According to rVV10, an ultrathin sheet of VPt3S4Se4 (space group Pm, #6) (layer number N = 1) has an energy of cleavage of 0.53 J/m². According to r2SCAN+D3(BJ), a sheet of HfNAt (space group Pmmn) (1 layer) has an energy of cleavage of 0.28 J/m². At the rVV10 level, an ultrathin sheet of TiMo2S3Se3 (space group Cm, #8) (layer number N = 1) shows an energy of cleavage of 0.47 J/m². According to SevenNet-l3i5+D3(BJ) (machine-learned potential), an ultrathin sheet of SnSSe (space group C2/m, #12) (2 layers thick) has an energy of cleavage of 0.33 J/m². At the optPBE-vdW level, an ultrathin sheet of TeSe2 (space group R-3m, #166) (3 layers thick) shows an energy of cleavage of 0.34 J/m². According to rVV10, a sheet of Cu2ZrS3 (space group P21/m) (3 layers) has an energy of cleavage of 0.41 J/m². According to optPBE-vdW, an ultrathin sheet of ilmenite SnTiO3 (layer number N = 1) has an energy of cleavage of 0.21 J/m². According to r2SCAN+D3(BJ), an ultrathin sheet of USb2O6 (space group C2/m, #12) (2 layers thick) has an energy of cleavage of 0.57 J/m².